Calculated properties

* formation of cyclo[C(CH2CH3)CH2CH2CH2CH2CH2]* and H* from cyclo[CH(CH2CH3)CH2CH2CH2CH2CH2]* on the Ru(10-15) facet: harmonic transition-state theory on optB88-vdW//rev-vdW-DF2 (remark: the same calculation in rev-vdW-DF2 missed its lab check on barriers) base-10 logarithm of the forward reaction rate constant in s⁻¹ at 200 °C 6.6, base-10 logarithm of the forward reaction rate constant in s⁻¹ at 300 °C 7.6, base-10 logarithm of the forward reaction rate constant in s⁻¹ at 400 °C 8.3, log10 of the reverse rate constant in s⁻¹ at 300 °C, per site at unit coverages 5.2, log10 of the reaction probability per gas-surface collision at 300 °C 0.0
* polar orthorhombic (Pca21) HfO2 with Ba on 3.12% of the cation sites and compensating vacancies on 1.56% of the O sites, Hf31BaO63 SQS (one configuration), (001) film, in-plane strain -1% biaxial, single domain, long axis labelled 1, polarization axis labelled 3 with its sense taken from the fluorite parent: PBEsol (remark: not checked against measurements) effective piezoelectric coefficient d33,f of a clamped film along the film normal -2.88 pm/V
* α-cristobalite SiO2(101) with 4.9 single silanols per nm², etch step (*O)3SiF + MeOH(g) → (*O)2SiF(OCH3) + *OH (MeOH breaking the Si-O back bond), 1.63 nm² cell: HSE06-D3(BJ)//r2SCAN+rVV10 with a ωB97M-V cluster correction (remark: r2SCAN+rVV10 missed its lab check on barriers; a higher saddle may lie on the way) Ea (from the adsorbed state) 1.66 eV, ΔE‡ measured from the separated reactants 0.94 eV, Ea (reverse) 0.46 eV
* alpha-Al2O3 (R-3c), point defect C(O), charge +3, C1 symmetry, local vibrational mode: the 2nd highest of 2, an asymmetric O-C-O stretch: r2SCAN (remark: may lie within the host's longitudinal optical band) proportion of the vibrational mode's kinetic energy localised on the carbon of the defect 0.48, fraction of the mode's kinetic energy on one O atom 1.45 Å from the defect C atom 0.20, fraction of the mode's kinetic energy on one O atom 1.42 Å from the defect C atom 0.06, fraction of the mode's kinetic energy on one Al atom 2.16 Å from the defect C atom 0.02, tilt of the defect C atom's oscillation direction away from the c-axis 68 °